## monoclinic TiHf3S2Se6 (C2), sheet, 1 layer thick
r2SCAN+D3(BJ) results
formation enthalpy: -1.48 eV/atom

## monoclinic SnSeS (Pc)
r2SCAN+D3(BJ) results
formation enthalpy: -0.41 eV/atom

## cubic Zn2PtCo (Fm-3m)
DFT (PBEsol) results
formation enthalpy: -0.27 eV/atom

## monoclinic InTeS (P21/c)
DFT (r2SCAN) results
formation enthalpy: -0.50 eV/atom

## Ni4Al (Imma)
optPBE-vdW results
remark: doubtful: it includes the strain energy of another functional's geometry
formation enthalpy: -0.27 eV/atom

## NbZnGa (P4/nmm)
DFT (r2SCAN) results
formation enthalpy: -0.26 eV/atom

## Pb2O3 (Pnma)
hybrid DFT (HSE06) results
formation enthalpy: -0.81 eV/atom
experiment: Pb2O3 (P21/c): formation enthalpy -491.7 kJ/mol (298 K)

## Ta2NbAsP2 (Amm2)
PET-MAD-S 1.6 (machine-learned potential) results
formation enthalpy: -0.93 eV/atom

## rhombohedral Cu2PdSc4Mg (R-3m)
r2SCAN+D3(BJ) results
remark: doubtful: it includes the strain energy of another functional's geometry
formation enthalpy: -0.36 eV/atom

## AgCu (R-3m)
DFT (PBEsol) results
formation enthalpy: 0.09 eV/atom

## orthorhombic Co2CuSrF8 (Cmmm)
DFT (PBEsol) results
formation enthalpy: -2.13 eV/atom

## tetragonal BiSn4In10 (I4/m)
hybrid DFT (HSE06) results
remark: doubtful: it includes the strain energy of another functional's geometry
formation enthalpy: 0.08 eV/atom

## tetragonal Ir3Nb2Mg (P4/mmm)
DFT-LDA results
remark: doubtful: it includes the strain energy of another functional's geometry
formation enthalpy: -0.49 eV/atom

## monoclinic TiHfSe4 (C2/m), sheet, 1 layer thick
rev-vdW-DF2 results
formation enthalpy: -1.15 eV/atom

## rhombohedral Zr2Sc3N4 (R-3m)
r2SCAN+SOC results
remark: doubtful: it includes the strain energy of another functional's geometry
formation enthalpy: -1.88 eV/atom

## monoclinic Sn2Cu3Pd4 (C2/m)
r2SCAN+rVV10 results
remark: doubtful: it includes the strain energy of another functional's geometry
formation enthalpy: -0.35 eV/atom

## monoclinic SbSe (C2/m)
TM results
remark: doubtful: it includes the strain energy of another functional's geometry
formation enthalpy: -0.14 eV/atom

## La2AsTe (Pmmn)
LDA+SOC results
remark: doubtful: it includes the strain energy of another functional's geometry
formation enthalpy: -1.59 eV/atom

## Cu6AsPS4Se4 (Amm2)
DFT (r2SCAN) results
formation enthalpy: -0.26 eV/atom

## AuAg2 (Immm)
MS0 results
remark: doubtful: it includes the strain energy of another functional's geometry
formation enthalpy: -0.05 eV/atom

## monoclinic Cu2Pd4CaSr3Ge6 (Cm)
rev-vdW-DF2 results
remark: doubtful: it includes the strain energy of another functional's geometry
formation enthalpy: -0.55 eV/atom

## monoclinic Sn2Au2Ag2SrBaSe8 (P2)
DFT (r2SCAN) results
formation enthalpy: -0.82 eV/atom

## hexagonal Co3Ru (P-6m2)
DFT (PBEsol) results
formation enthalpy: 0.11 eV/atom

## rhombohedral ZrFe6Ge4 (R-3m)
SOGGA results
remark: not the ground state; doubtful: it includes the strain energy of another functional's geometry
formation enthalpy: -0.30 eV/atom

## rhombohedral Y4N3 (R-3m)
hybrid DFT (HSE06) results
remark: doubtful: it includes the strain energy of another functional's geometry
formation enthalpy: -1.57 eV/atom

## trigonal CoIr (P-3m1)
DFT (r2SCAN) results
formation enthalpy: 0.05 eV/atom

## tetragonal In2CuAgS4 (I-42m)
DFT (r2SCAN) results
formation enthalpy: -0.61 eV/atom

## rhombohedral Hf3S3Se2Te (R3), sheet, 1 layer thick
rVV10 results
formation enthalpy: -1.30 eV/atom

## cubic In4Ir3CoFe4Ti4 (P-43m)
DFT (PBEsol) results
formation enthalpy: -0.34 eV/atom

## orthorhombic Ag3PdNi4 (Fmmm)
DFT (PBEsol) results
formation enthalpy: 0.21 eV/atom

## MgPtIn (F-43m)
r2SCAN+SOC results
remark: doubtful: it includes the strain energy of another functional's geometry
formation enthalpy: -0.65 eV/atom

## WAlSe4 (C2/m)
DFT (PBEsol) results
formation enthalpy: -0.45 eV/atom